Task: estimate the r²SCAN+rVV10 result for the reaction RuO4 → RuO4* (with its Ru=O added across a bond of the surface's Si, which opens) on amorphous SiO2 with Si-bound CH3 groups at an areal density of 4.1 nm⁻² (1.45 nm² cell) (remark: this method missed its lab check on barriers; may include the release of crowding strain; one patch of a glass that a learned potential made; the slab may have a lower form).
Answer: energy of the transition state with respect to the separated reactants 1.31 eV